{"formula": "a Si dangling bond (backed by one Ge, one O and one Si) with added OH near the interface of SiO2 on Si0.5Ge0.5(001) strained to Si", "case": "0.7 Å into the Si0.5Ge0.5 from interface 2", "xc": "r2SCAN meta-GGA", "remark": "one site in one model; this method missed its lab check", "bond length O-H (q = 0) [Å]": 0.970, "oxygen–hydrogen harmonic stretching wavenumber, charge state 0 [cm^-1]": 3537, "anharmonic O-H stretch wavenumber, charge state 0 [cm^-1]": 3270, "harmonic O–deuterium stretch wavenumber, q = 0 [cm^-1]": 2575, "anharmonic stretch wavenumber of the O-D bond, charge 0 [cm^-1]": 2434}
{"formula": "N vacancy with added H and F near the interface of Al2O3 on GaN(0001)", "case": "in the GaN, 1.5 Å away from interface 1 with Al2O3, gallium face (0001)", "xc": "r2SCAN meta-GGA", "remark": "one site in one model; its depth differs with its charge; this method missed its lab check", "bond length O-H (q = +3) [Å]": 0.972, "oxygen–hydrogen harmonic stretching wavenumber, charge state +3 [cm^-1]": 3657, "anharmonic O-H stretch wavenumber, charge state +3 [cm^-1]": 3481, "harmonic O–deuterium stretch wavenumber, q = +3 [cm^-1]": 2662, "anharmonic stretch wavenumber of the O-D bond, charge +3 [cm^-1]": 2568}